First-principles data

At the HSE level, a substitutional Pt dopant paired with a substitutional S dopant in silicon (charge -1, spin 1/2, about Cs symmetry, nucleus: Si with 3 Si at 2.34 to 2.52 Å, 1 S at 2.66 Å and 1 Pt at 2.79 Å, 2.79 Å from the atom with the most spin) (remark: this charge is never the stable one) shows a net spin on the atom (in its Voronoi cell) of 0.004 electrons, a net s spin on the atom (in its PAW sphere) of -0.002 electrons, a net p spin on the atom (in its PAW sphere) of -0.003 electrons and a net d spin on the atom (in its PAW sphere) of 0.001 electrons.